compound & space group & case & theory & remark & ⁵¹V isotropic HFCC [MHz] & b(⁵¹V) (A∥ = a + 2b) [MHz] \\
\hline
4H-carborundum & P63mc, No. 186 & defect pair of an Al dopant on a Si site and a vanadium dopant on a Si site, 4H polytype, charge -1, spin 1/2, on the hexagonal site of Si and the quasi-cubic site of Si, about Cs symmetry, nucleus: V with 4 C at 1.92 to 1.98 Å, part of the defect and with the most spin & PBEsol on HSE06 geometries & transition-metal guests' couplings missed their lab check; the orbital term is left out, and may be large & -59.4 & -81.6 \\